Calculated properties

- scandium aluminum indium nitride Sc2AlInN4 [I-4m2], superlattice with 1/1 periodicity: SevenNet-0+D3(BJ) (machine-learned potential) volume 11 Å³ per atom
- ordered Ta0.5Nb0.5N [Pmm2]: PBEsol formation energy -1.4 eV per atom
- TaNbAsP [Imm2]: PBEsol volume 16 Å³ per atom
- BiSbSe2Te, isolated sheet, parallel bilayer, Se-on-Se stacking: LDA theoretical smallest direct gap 0.826 eV
- CuPt-ordered In2AsSb [R3m]: PBEsol formation energy -0.1 eV per atom
- Pt2SeSTe2 [P3m1], superlattice with 2/2 periodicity: PBE+D3(BJ) volume 21 Å³ per atom
- tin titanium selenide SnTiSe4 [I-4]: PBE mean electron effective mass 0.64 electron masses
- Nb-W compound NbW3 [R-3m]: r²SCAN density 16.36 g/cm³, mean distance to the nearest neighbour 2.764 Å, lattice constant a 9.054 Å, lattice constant c 2.764 Å, mean distance from W to its 8 nearest neighbours 2.770 Å